DFT results

At the RPBE level, the (110) facet of MoOS in No. 216 (t_film = 9.8 Å) shows a largest spin moment on one atom of 1.391 μB.

According to PBEsol+U, Si-site Ga in titanium orthosilicate (TiSiO4) in No. 5 (1/6 substitution) has a largest spin moment on one atom of 0.155 μB.

At the HSEsol level, the (100) facet of CrCS in No. 31 (t_film = 5.8 Å) (remark: doubtful: the cells may differ in a second way, such as a distortion that only some of them made, so their differences needn't come from the stated change) shows a largest spin moment on one atom of 2.155 μB.

At the DFT (PBEsol) level, Eu3Zn6AsP5 in No. 157 shows a largest spin moment on one atom of 6.680 μB and an energy of mixing from EuZn2P2 and EuZn2As2 in the P-3m1 structure of 2.155 meV/atom.

At the r2SCAN meta-GGA level, Ni-site Co (16-fold site) in ZrNi5 in No. 216 (1/20 substitution) shows a largest spin moment on one atom of 1.836 μB.

According to PBE+D3(BJ), a 2D sheet of VSnS4 in No. 10 (2-layer stack) has a largest spin moment on one atom of 0.830 μB.

At the DFT (PBEsol) level, Ti-site Fe (site 2 of 2) in BST50 (BaSrTi2O6) in No. 160 (1/8 substitution) shows a largest spin moment on one atom of 2.936 μB.

At the DFT (PBEsol) level, TiGa3O6 in No. 146 shows a largest spin moment on one atom of 0.757 μB.